Simulation summary

* amorphous InGaZnO4, O atom (bonded to 3 In and 1 Zn; 3.75 Å from the defect) at interstitial H (charge -1; as H on metal; nearest metals In at 1.8 Å, In at 2.0 Å, Ga at 2.7 Å, Zn at 2.7 Å and Zn at 3.0 Å): DFT-r2SCAN (remark: not checked against measurements; a learned potential made the glass; usually not the lowest form at this charge; includes a lasting rearrangement of the glass; without the cell's charged background, about 0.2 eV higher per unit of positive charge; with the core hole its sign may differ) initial-state O 1s core-level shift (CLS) from the mean O binding energy in the defect-free film 0.02 eV, O 1s binding energy shift without final-state effects, relative to the same atom in the absence of the defect -0.04 eV